1. SiFN(CH3)2 adsorbed on Si-terminated IrSi(011) (axes b < a < c): rev-vdW-DF2 (remark: this method missed its lab check) formation energy (against CH4(g), NH3(g), SiH4(g), HF(g) and H2(g)) -2.15 eV
2. Ru(chd) adsorbed on Ru(10-15), chd: 1,3-cyclohexadiene: r2SCAN+rVV10//rev-vdW-DF2 (remark: the same calculation in rev-vdW-DF2 missed its lab check) formation energy (against Ru(s), CH4(g) and H2(g)) 4.31 eV
3. Cl_O in amorphous In-Ga-Zn-O (In:Ga:Zn = 2:2:1), at an O site originally bonded to In at 2.12 Å, Zn at 2.13 Å, In at 2.19 Å, In at 2.25 Å, Fermi level at the conduction band minimum, against ½Cl2 and ½O2: HSE06 (relaxed in HSE06) (remark: a learned potential made the glass; not checked against measurements; one site in one model) formation energy (charge +1) 1.36 eV
4. single O2 molecule in an interstitial position in amorphous InGaZnO4 cooled from the melt at 270 K/ps, at a site beside a void where it rests at charge 0 as a triplet O2 molecule, with O bonded to no metal, and O bonded to In at 2.59 Å, Fermi level at the conduction band minimum, against O2 gas: DFT-r2SCAN (remark: a learned potential made the glass; not checked against measurements, and a related check on crystals missed; without dispersion; one site in one model) formation energy (charge 0) 0.11 eV, formation energy (charge -1) -0.72 eV
5. cyclo[CH(SiI2)CHCHCHCH] adsorbed on Si-terminated NbSi2(10-12): r2SCAN+rVV10//rev-vdW-DF2 (remark: the same calculation in rev-vdW-DF2 missed its lab check; a bond is so stretched that an adsorbate may be little more than its pieces; some starts fell apart, so it may be short-lived) formation energy (against HI(g), SiH4(g), CH4(g) and H2(g)) 2.85 eV
6. SiHBr adsorbed on Si-terminated hexagonal MoSi2(10-11): rev-vdW-DF2 (remark: this method missed its lab check) formation energy (against SiH4(g), HBr(g) and H2(g)) -1.75 eV
7. interstitial H atom in the vicinity of the a-HfO2/a-InGa3Zn2O8 interface, 6.3 Å into the amorphous InGa3Zn2O8 from interface 1, bonded to 1 O at charge +1, bonded to 1 Ga + 1 Zn at charge -1, Fermi level at the VBM of amorphous InGa3Zn2O8, against H2 molecules: DFT-r2SCAN (remark: one site in one model; not checked against measurements) formation energy (charge -1) 2.85 eV
8. O interstitial in amorphous In-Ga-Zn-O (In:Ga:Zn = 2:3:1), at a site where it rests at charge 0 as a peroxide ion, with O bonded to Ga at 1.89 Å, In at 2.37 Å, and O bonded to Ga at 1.94 Å, In at 2.20 Å, Fermi level at the conduction band minimum, against ½O2: DFT-r2SCAN (remark: a learned potential made the glass; not checked against measurements, and a related check on crystals missed; one site in one model) formation energy (charge 0) 0.84 eV, formation energy (charge -2) -0.64 eV
9. CH3C on the Al-terminated (100) surface of RuAl: r2SCAN+rVV10//rev-vdW-DF2 (remark: the same calculation in rev-vdW-DF2 missed its lab check) formation energy (against CH4(g) and H2(g)) 3.10 eV
10. F_O in amorphous In-Ga-Zn-O (In:Ga:Zn = 1:3:2), at an O site originally bonded to Ga at 1.89 Å, Zn at 1.99 Å, Zn at 1.99 Å, Zn at 2.00 Å, Fermi level at the conduction band minimum, against ½F2 and ½O2: DFT-r2SCAN (remark: a learned potential made the glass; not checked against measurements; one site in one model; the ion has left its site, so it's more like an interstitial near a neutral vacancy; includes a lasting rearrangement of the glass) formation energy (charge -1) 0.88 eV
11. adsorbed cyclic CH2CH2CH2CH2CH on the HfN(100) surface exposing both Hf and N: rev-vdW-DF2 (remark: this method missed its lab check; the program warned about an electronic state) formation energy (against CH4(g) and H2(g)) 3.14 eV
12. Al (space group Fm-3m, No. 225), Al divacancy: RPBE (remark: the same calculation in r2SCAN missed its lab check on diffusion in compounds, but not in pure metals) formation energy 1.29 eV
13. interstitial Cl in amorphous In-Ga-Zn oxide (In:Ga:Zn = 4:2:3), at a site where it rests at charge -1 as a chloride ion, with Cl bonded to Zn at 2.62 Å, In at 2.67 Å, Zn at 2.76 Å, In at 2.81 Å, In at 2.97 Å, Fermi level at the conduction band minimum, against ½Cl2: DD-PBE0 (remark: a learned potential made the glass; not checked against measurements; one site in one model) formation energy (charge -1) -1.66 eV
14. an interstitial O2 molecule in amorphous In-Ga-Zn oxide (In:Ga:Zn = 1:1:2), at a site beside a void where it rests at charge 0 as a triplet O2 molecule, with O bonded to no metal, and O bonded to no metal, Fermi level at the conduction band minimum, against O2 gas: DFT-r2SCAN (remark: a learned potential made the glass; not checked against measurements, and a related check on crystals missed; without dispersion; one site in one model) formation energy (charge 0) 0.83 eV, formation energy (charge -1) 0.71 eV, formation energy (charge -2) 0.51 eV
15. O interstitial in amorphous In-Ga-Zn-O (In:Ga:Zn = 3:1:1), at a site where it rests at charge 0 as a peroxide ion, with O bonded to In at 2.16 Å, In at 2.26 Å, In at 2.42 Å, and O bonded to In at 2.23 Å, In at 2.30 Å, In at 2.35 Å, Fermi level at the conduction band minimum, against ½O2: HSE06 (relaxed in HSE06) (remark: a learned potential made the glass; not checked against measurements, and a related check on crystals missed; one site in one model) formation energy (charge 0) 0.68 eV, formation energy (charge -1) 0.66 eV, formation energy (charge -2) -0.19 eV
16. Cp adsorbed on Al/Ni-terminated NiAl(110) precovered with 2.1 I per nm², 0.94 nm² cell: rev-vdW-DF2 (remark: this method missed its lab check on clean surfaces) formation energy (against CH4(g) and H2(g)) 5.23 eV, change in adsorption energy from the clean surface (positive if weaker) -0.15 eV
17. CH3NCH adsorbed on Ni(111): r2SCAN+rVV10//rev-vdW-DF2 (remark: the same calculation in rev-vdW-DF2 missed its lab check) formation energy (against CH4(g), NH3(g) and H2(g)) 2.12 eV
18. fluorine substituting for oxygen in amorphous gallium zinc oxide with Ga:Zn = 1:1, at an O site originally bonded to Ga at 1.92 Å, Ga at 1.96 Å, Zn at 2.00 Å, Zn at 2.21 Å, Fermi level at the conduction band minimum, against ½F2 and ½O2: HSE06 (relaxed in HSE06) (remark: a learned potential made the glass; not checked against measurements; one site in one model) formation energy (charge +1) -0.19 eV
19. Ir(CH2CHCCH2)Cp adsorbed on Ir(211): rev-vdW-DF2 (remark: this method missed its lab check) formation energy (against Ir(s), CH4(g) and H2(g)) 6.42 eV
20. an O vacancy near the interface of HfO2/SiO2 on Si0.5Ge0.5(001) strained to Si, 0.1 Å into the amorphous SiO2 from interface 1, the upper (001) face of Si0.5Ge0.5 against SiO2, at a site bonded to 2 Si, Fermi level at the VBM of Si0.5Ge0.5, against O2 molecules: HISS (remark: one site in one model; not converged with the cell's size; not checked against measurements) formation energy (charge -2) 9.20 eV
21. CoH(PF2)(PF3) adsorbate on the Al/Co-terminated CoAl(110) facet: rev-vdW-DF2 (remark: this method missed its lab check) formation energy (against Co(s), HF(g), PH3(g) and H2(g)) -5.34 eV
22. incoming H atom adsorbed on Mo(110) with 8.9 Cl per nm² already on the surface, 1.12 nm² cell: optB88-vdW//rev-vdW-DF2 (remark: the same calculation in rev-vdW-DF2 missed its lab check on clean surfaces; the layer rearranges into a higher form than its reference, and a lower one may exist) formation energy (against H2(g)) -0.14 eV, change in adsorption energy from the clean surface (positive if weaker) 0.53 eV
23. SiH2OC(CH3)(CHC(CH3)(O)) adsorbed on Si-terminated MnP-type RhSi(011) (axes b < a < c): optB88-vdW//rev-vdW-DF2 (remark: the same calculation in rev-vdW-DF2 missed its lab check) formation energy (against CH4(g), H2O(g), SiH4(g) and H2(g)) 1.84 eV
24. Ti(CH3CH(CH2)CH3)(CH3)Cl2 adsorbed on Al-terminated γ-TiAl(110): RPBE//rev-vdW-DF2 (remark: the same calculation in rev-vdW-DF2 missed its lab check) formation energy (against Ti(s), CH4(g), HCl(g) and H2(g)) 0.85 eV